Computed values

- HF on the α-cristobalite SiO2(101) facet with 4.9 Si–CH3 moieties per nm², undissociated, 0.61 molecules/nm²: CCSD(T)-corrected RPA+rSE//r²SCAN+rVV10 (remark: not checked against measurements) adsorption energy E_ads (negative = exothermic) -0.37 eV
- the reaction Mo(CH2CCH2)* → Mo* + CH2CCH2* on Mo(321): RPBE//rev-vdW-DF2 (remark: this method puts whole depositions too far uphill) energy of reaction with all species adsorbed separately 0.15 eV
- appearance of Br⁺ from gaseous SiHCl2Br under electron impact (co-products: SiHCl2 + 2 e⁻): PBE0-D3(BJ)//ωB97X-D3(BJ) (remark: not checked against measurements) thermochemical threshold Eth(0 K) 15.64 eV
- B + Sr system (two neutral atoms in free space), ΔE = E_pair − ΣE_atom, lowest electronic state identified: scalar-relativistic ωB97M-V (remark: not checked against measurements) interatomic potential at 0.9 Å 68.75 eV, interatomic potential at 1 Å 43.94 eV, interatomic potential at 1.1 Å 28.38 eV, interatomic potential at 1.2 Å 18.73 eV, interatomic potential at 1.3 Å 12.74 eV, interatomic potential at 1.4 Å 8.935 eV
- CH3CHC(ads) on Al3Sc(111) with Al/Sc termination: RPBE//rev-vdW-DF2 (remark: the same calculation in rev-vdW-DF2 missed its lab check) formation energy ΔEf with respect to gaseous CH4 and H2 3.53 eV
- uncovered (0001) face of ruthenium, intact adsorbed EtCOOH, adsorption density 0.99 nm⁻²: r²SCAN on r²SCAN+rVV10 geometries work function of the adsorbate-covered surface 4.07 eV
- reaction HF + SiF3(CH(SiH3)2) → SiF4 + SiH3(CH2SiH3) in aqueous solution, 1 M undissociated species in pure water, implicit solvent only: LC-ωPBE-D3(BJ)/SMD//B3LYP-D4 (remark: checked against only a few measurements; the continuum hydrates HF too weakly) ΔG at 25 °C -84.6 kJ mol⁻¹
- wurtzite GaN with Y on 33.3% of the cation sites, (0001) film at +3% biaxial strain, one quasi-random Ga32Y16N48 cell, uniform polarization reversal through the layered hexagonal structure: DFT-LDA spontaneous polarisation along c, taken as half the switched charge 91.2 μC cm⁻²
- ZnF* + * → Zn* + F* on Rh(111), with * a surface site: RPBE//rev-vdW-DF2 activation energy (Ea) relative to the adsorbed reactant state 0.94 eV
- gas-phase dissociative ionization e⁻ + BMe3(NMe3) → BMe3⁺ + NMe3 + 2 e⁻: B2GP-PLYP-D3(BJ)//ωB97X-D3(BJ) (remark: not checked against measurements) thermochemical threshold Eth(0 K) 10.43 eV
- W (Im-3m, cubic), migration of the boron interstitial, at the highest-energy saddle point for 3D diffusion, B coordinated by 4 W: r2SCAN meta-GGA closest B-W contact 2.03 Å, distance from B to the nearest ideal W lattice site 1.77 Å, jump length λ of the boron atom 1.59 Å
- non-crystalline InGaZnO4 formed by cooling at 3 kelvin per picosecond, O atom (bonded to 1 In, 1 Ga and 2 Zn; 2.56 Å from the defect) at an O vacancy (charge +2; the missing O was bonded to 2 Ga and 2 Zn; nearest metals Ga at 2.1 Å, Zn at 2.2 Å, Zn at 2.3 Å, Ga at 2.3 Å and In at 3.4 Å): HSE06 on r²SCAN geometries (remark: such values missed their lab check; a learned potential made the glass) ¹⁷O C_Q -4.05 MHz
- ethyl mercaptan adsorbed on the clean (100) surface of copper, undissociated, 0.99 molecules/nm²: r²SCAN+rVV10 Bader charge on the adsorbate (net, positive for electron loss) 0.02 e, Δφ upon adsorption -1.12 eV
- cyclo[CH(SiH3)CHCHCHCH] adsorbate on tetragonal MoSi2(112) with Si termination: detailed balance with unit sticking on r²SCAN+rVV10//rev-vdW-DF2 (remark: the same calculation in rev-vdW-DF2 missed its lab check on binding energies) log10(kd/s⁻¹) for desorption at 200 °C -0.1, log10(kd/s⁻¹) for desorption at 300 °C 3.1, log10(kd/s⁻¹) for desorption at 400 °C 5.4
- gaseous SnMe(NH2)2⁻, singlet, anion of: diamido(methyl)tin: ωB97X-D3(BJ) internuclear separation R(Sn–C) 2.212 Å, Sn–N distance (center to ligand) 2.143 Å, C-Sn-N bond angle 91 °, bond angle ∠(N–Sn–N) 101 °
- aqueous conversion of [Fe(C2H3N3)(H2O)5]³⁺ (octahedral, sextet, ligand bound by 1 ring N, protonated at ring N) to [Fe(C2H3N3)(H2O)6]³⁺ (pentagonal bipyramidal, sextet, ligand bound by 1 ring N, protonated at ring N), balanced by liquid water; ligand, in any protonation state: 1,2,4-triazole: ωB97M-V/SMD//B3LYP-D4 with no outer waters (remark: not checked against measurements) standard-state Gibbs free energy change (25 °C) 34.3 kJ mol⁻¹
- amorphous TiO2 with 4.1 OH per nm², reaction O-H* + Ru(EtCp)2 → O-Ru(EtCp)* + EtCpH (Ru(EtCp)2 = bis(ethylcyclopentadienyl)ruthenium) at a full inhibitor layer of butanethiol (bound by BuSH + OH* → C4H9S* + H2O; 2.7 per nm²), less one molecule per cell,, 1.46 nm² cell, gas at 10 Pa: transition-state theory on rev-vdW-DF2//r²SCAN+rVV10 (remark: not checked against measurements; one patch of a glass that a learned potential made; with estimated vibrations) log10 of the rate constant from the adsorbed state in s⁻¹ at 250 °C -6.4
- reaction NiFCl(g) → NiCl(g) + F(g): PBE0-D3(BJ)//ωB97X-D3(BJ) (remark: not checked against measurements) energy required to break the bond at T = 0 K 4.68 eV
- t-ZrO2 (space group P42/nmc) with 6.25% Y on cation sites, 1.56% compensating V_O and 3.12% uncompensated V_O, each per O site, fully relaxed, single Zr30Y2O61 SQS: DFT-LDA (remark: the same calculation in r2SCAN+rVV10 missed its lab check) energy difference from the polar Pca2_1 phase, E − E(Pca2_1) -32.8 meV per formula unit
- cubic Y2O3 (Ia-3, cubic), defect pair of an aluminum substitutional on yttrium and a hydrogen interstitial (Al_Y–H_i), q = +1, point group C1: r2SCAN meta-GGA (remark: the structure may be metastable in r2SCAN) hydrogen–oxygen bond distance in the defect center 0.985 Å, H...O separation between the hydrogen of the defect and the closest acceptor it points towards 1.818 Å, mean Al–O distance (defect Al to 4 O neighbours) 1.838 Å, net μ_spin 0 μB
- ZB GaAs, phosphorus substitutional on gallium (PGa), electrically neutral: HSE06 (partly with r²SCAN force constants) + T-matrix and Boltzmann transport (remark: the same calculation in r2SCAN missed its lab check; from a small supercell, whose images affect the defect strongly; the force constants are rough) defect density required to reduce the lattice thermal conductivity by 10% at room temperature 1.3e+18 per cm³, defect density required to reduce the lattice thermal conductivity by 50% at room temperature 3.7e+19 per cm³
- Ir(111) surface with a 1/4 ML (2×2) oxygen overlayer in fcc hollow sites, N atom (in N2; bonded to N) of reacted N2O (split into N2 (on Ir) and O (on Ir)), adsorption density 0.98 nm⁻²: r²SCAN+rVV10 (remark: other products may be lower) nitrogen–nitrogen bond length 1.11 Å, z coordinate relative to the highest non-hydrogen atom of the slab without adsorbate 1.9 Å
- beta-Si3N4, zirconium substitutional on silicon (ZrSi), charge -1, spin 1/2, about Cs symmetry, nucleus: Zr with 5 N at 2.02 to 2.70 Å, part of the defect and with the most spin: DD-PBE0 on HSE06 geometries (remark: hardly checked against measurements for such a metal; much of the isotropic part may be the PAW potential's error; the isotropic part is numerically unsure by about 3 MHz; the orbital term is left out, and may be large; the isotropic part lacks core polarization) ⁹¹Zr Fermi contact term A_iso 49.1 MHz
- PSG with a 1:8 P:Si atomic ratio (modeled as Si32P4O74), one triplet O2 molecule: rev-vdW-DF2 on r²SCAN+rVV10 geometries (remark: not checked against measurements; the glass is a bond-switching model; the search can miss sites where the gas takes an electron or reacts) median lowest-site insertion energy E_ins (5 cells, free-gas reference, negative = bound) -0.26 eV